First-principles data

When HgZn6O7 (space group P63) is calculated with a fit to the RPA's screening (on r2SCAN's bands), the inverse range of the screening is 1.34 Å⁻¹.
When a HfO₄Sn(010) slab (space group Cmmm) is calculated with r²SCAN, the ionization potential is 7.65 eV.
When Li2HgSiO4 (space group I-42m) is calculated with HSE06, the calculated least direct gap is 3.77 eV.
We ran r²SCAN on KLa4AlTiTa4O20 (space group P-1) and found that its density is 6.01 g/cm³ and its cohesive energy is 7.02 eV/atom.
When the (12-31) surface of CrFe2 (space group P-3m1) is calculated with r²SCAN, the work function is 4.10 eV.
When SrAg2GeSe4 (space group I222) is calculated with r2SCAN+rVV10, the density is 5.72 g/cm³, the energy above competing phases is -7 meV/atom and the cohesive energy is 3.68 eV/atom.
When Hf2O (space group P-3m1) is calculated with r²SCAN, the net moment is 0.00 μB per atom.
We ran HSE06 on AuCa₆Ga₁₇La₆O₆S₃₆ (space group P1) and found that its calculated band gap is 1.26 eV.
We ran r²SCAN on Co8Si (space group I4/mmm) and found that its shear modulus is 88 GPa and its Young's modulus is 230 GPa.
When BiGeTe₃ (space group R3̄) is calculated with r2SCAN+rVV10, the net moment is 0.00 μB per atom.
When O₈PbSrW₂ (space group I4̄) is calculated with r²SCAN, the bulk modulus is 75 GPa.
When ZrSn2O4 (space group P21/c) is calculated with r2SCAN+rVV10, the volume is 14.9 Å³ per atom.
We ran r2SCAN+rVV10 on Au₃La₃Sb₄ (space group I4̄3d) and found that its density is 9.47 g/cm³, its energy above competing phases is -71 meV/atom and its cohesive energy is 4.58 eV/atom.
We ran r²SCAN on HfIn (space group Cmcm) and found that its density is 11.14 g/cm³, its energy above competing phases is 59 meV/atom, its cohesive energy is 4.61 eV/atom and its states at Fermi level is 0.59 per eV per atom.
When Hf₂IrN₂ (space group I4/mmm) is calculated with r²SCAN, the volume is 12.3 Å³ per atom.
We ran DFT (HSE06) on GaLa₂NiO₆ (space group P2₁/c) (start: HSE06) and found that its band gap of the HSE06 run from which G0W0 starts is 1.30 eV.
We ran r2SCAN+rVV10 on Ba₃₂Ga₁₂O (space group P1) and found that its net moment is 0.05 μB per atom.
When MoS₂Te₂Ti (space group R3̄m) is calculated with r2SCAN+rVV10, the energy of formation is -0.90 eV per atom.
We ran r²SCAN on AlBe₃CuO₅ (space group R3̄m) and found that its volume is 8.0 Å³ per atom.
When a La₃S₁₂Sb₄Sn(100) slab (space group P1) is calculated with r2SCAN+rVV10, the surface energy is 0.42 J/m².
When TiNiPt3Zn3 (space group Pm) is calculated with r²SCAN, the energy of formation is -0.59 eV per atom.
When an ordered Sn₀.₂₅Ge₀.₇₅Te(101̄4) slab (space group R3m) is calculated with r2SCAN+rVV10, the surface energy is 0.35 J/m².
When Cu on Ge's site in hexagonal Bi2Ge2Te5 (space group P-3m1) is calculated with the study of a defect (r2SCAN+rVV10, against HSE06's band edges), the defect's formation energy in mid-gap, under the growth that favours it is 0.13 eV.
We ran r²SCAN on AlFO₄Sr₃ (space group I4/mcm) and found that its density is 4.86 g/cm³, its energy above competing phases is -20 meV/atom and its cohesive energy is 5.71 eV/atom.